PBEsol gives randomly placed Co vacancies in CoAl in Pm-3m (2.8 per 100 lattice sites, or 6% of the Co sites) a minimum Co–Co nearest-neighbor distance of 2.72 Å, a shortest Co–Al distance of 2.38 Å and a minimum Al–Al nearest-neighbor distance of 2.65 Å.
PBEsol gives Si randomly substituted for Co in cobalt monosilicide in P2_13, #198 (3.1 defects per 100 lattice sites, i.e. 6% of the Co sublattice) a minimum Co–Co nearest-neighbor distance of 2.59 Å, a shortest Co–Si distance of 2.21 Å and a minimum Si–Si nearest-neighbor distance of 2.36 Å.
PBEsol predicts that Si randomly substituted for Co in cobalt disilicide in Fm-3m, #225 (12.1 defects per 100 lattice sites, i.e. 36% of the Co sublattice) (remark: a cell changed shape, which a film might not allow) has a minimum Co–Co nearest-neighbor distance of 3.70 Å, a shortest Co–Si distance of 2.23 Å and a minimum Si–Si nearest-neighbor distance of 2.33 Å.